TaW3Mo2 (Amm2), +2.25% shear strain between [100] and [001] | EAM (force field) | total energy per atom referenced to zero strain: 3.279 meV/atom | shear component of the stress tensor: 2.902 GPa
half-Heusler ZrCoBi, under uniaxial strain of +1.5% in the [110] direction, other dimensions fixed | DFT (PBEsol) | total energy per atom referenced to zero strain: 2.822 meV/atom | uniaxial stress σ (positive in tension): 3.168 GPa